DFT results

Experimentally, Co (hcp, P63/mmc) has a spin-wave stiffness of 510 meV Å² (triple-axis neutron spectrometry). Experimentally, Co (γ, Fm-3m) has a Curie-Weiss temperature of 1415 K (approximate).
Q: What does PBE force theorem give for Co in P63/mmc, hexagonal (transition: Curie)?
A: The Curie-Weiss temperature ΘCW from force-theorem exchange parameters is 1581 K, the magnon bandwidth from the magnetic force theorem is 667 meV and the spin-wave stiffness D from the magnetic force theorem is 621 meV Å².

Q: What does r²SCAN+rVV10 give for vacancy-ordered double perovskite Rb2PtI6?
A: The formation energy from the elements is -0.91 eV atom⁻¹.

Q: What does DFT (r2SCAN) give for CoRuBe2 in Fm-3m?
A: The magnetic moment is 0.00 μB per atom.

Task: estimate the vdW-DF-cx result for PtSnBr6Cl2 in P1, triclinic.
Answer: formation energy from the elements -0.52 eV atom⁻¹

Q: What does DFT (r2SCAN) give for Ru7B3 in P63mc, hexagonal (spin-paired calculation)?
A: The formation energy from the elements is -0.14 eV atom⁻¹.

Q: What does DFT (r2SCAN) give for VOF in P21/c, monoclinic (remark: the magnetic order is undecided)?
A: The maximum local magnetic moment is 1.53 μB, the volume magnetization μ0M is 0.72 T, the magnitude of the spin polarization at the Fermi level is 100 % and the energy change from FM to the most stable non-FM ordering is 2 meV per magnetic atom.

Q: What does DFT (r2SCAN) give for LiRhGa2 in Fm-3m?
A: The ρ_calc is 7.64 g/cm^3, the formation energy with respect to competing phases is -10 meV/atom, the cohesive energy of the solid is 3.75 eV atom⁻¹ and the electronic density of states at the Fermi level N(EF) is 0.34 per eV per atom.

Q: What does PBEsol+DMFT at 600 K give for tusionite (MnSn(BO3)2)?
A: The proportion of states on the magnetic ions at that gap's poorer edge is 0.0 %.

Task: estimate the r²SCAN+U result for Rb4Mn3F11 in P4/mmm, tetragonal.
Answer: formation energy from the elements -3.00 eV atom⁻¹

Q: What does r²SCAN+rVV10 give for BaHAt in R-3m?
A: The ρ_calc is 5.27 g/cm^3 and the formation energy with respect to competing phases is 200 meV/atom.

Task: estimate the DFT (PBE) result for Lu6Ni2Sn in Immm.
Answer: magnetic moment 0.00 μB per atom

Q: What does r²SCAN+rVV10 give for CuAl2Se3Br in Cm?
A: The formation energy from the elements is -0.88 eV atom⁻¹.

Task: estimate the hybrid DFT (HSE06) result for ZrBrCl2 in Pmmn, orthorhombic.
Answer: calculated band gap Eg 1.03 eV

Task: estimate the DFT (r2SCAN) result for KHgF3 in Pm-3m.
Answer: formation energy from the elements -2.12 eV atom⁻¹

Task: estimate the hybrid DFT (HSE06) result for ZnZr(BO3)2 in R-3, rhombohedral.
Answer: calculated Eg^dir 5.95 eV, ρ_calc 4.57 g/cm^3 and formation energy with respect to competing phases 59 meV/atom

Q: What does DFT (PBE) give for NaAgTiF6 in P-31c, trigonal (compare: mixture)?
A: The V_atom (PBE) is 15.35 Å3/atom and the ΔEf (PBE) is -2.759 eV atom⁻¹.

Task: estimate the r²SCAN+rVV10 result for TlFeTe2 in C2/m.
Answer: magnetic moment 0.00 μB per atom

Task: estimate the DFT (r2SCAN) result for Ag2AuIn6 in I4/mmm, tetragonal.
Answer: K0 59 GPa

Task: estimate the r²SCAN+rVV10 result for MgTi2S4 in R3m, rhombohedral (remark: the magnetic order is undecided).
Answer: magnetic moment 0.00 μB per atom

In the lab, La0.5Sr0.5MnO3 (alloy, rhombohedral perovskite, R-3c) shows a density of 6.24 g/cm³ (powder XRD Rietveld).
Task: estimate the DFT (r2SCAN) result for SrLaMn2O6 in R32, rhombohedral.
Answer: ρ_calc 6.28 g/cm^3, cohesive energy of the solid 5.76 eV atom⁻¹ and electronic density of states at the Fermi level N(EF) 0.114 per eV per atom

Q: What does r²SCAN+rVV10 give for TlYZrS6 in C2/m, monoclinic?
A: The formation energy from the elements is -1.40 eV atom⁻¹.

Q: What does DFT (r2SCAN) give for Ce2Mn9Fe8 in R-3m, rhombohedral?
A: The formation energy from the elements is 0.12 eV atom⁻¹.

Task: estimate the DFT (r2SCAN) result for the (111) facet of W3Tc in Fm-3m, cubic.
Answer: surface formation energy 3.40 J/m^2

Task: estimate the DFT (PBE) result for CsBa2Cr2F11 in I4/mmm, tetragonal.
Answer: maximum local magnetic moment 2.34 μB, volume magnetization μ0M 0.00 T and energy change from FM to the most stable non-FM ordering -18 meV per magnetic atom